Calculated properties

an O vacancy with added SH near the interface of amorphous SiO2 on amorphous InGaZnO4 (1.3 Å into the amorphous InGaZnO4 from interface 1) was studied in TASK (remark: one site in one model; a metastable level in HSE06; the glass itself may hold the carrier; the passivant doesn't stay bonded at the defect; includes a wider rearrangement of the stack; an unsure charge correction; the same calculation in HSE06 missed its lab check), where its transition level above valence band of amorphous InGaZnO4 (+5/+4) equals 2.04 eV and its transition level above valence band of amorphous InGaZnO4 (+4/+3) equals 0.04 eV.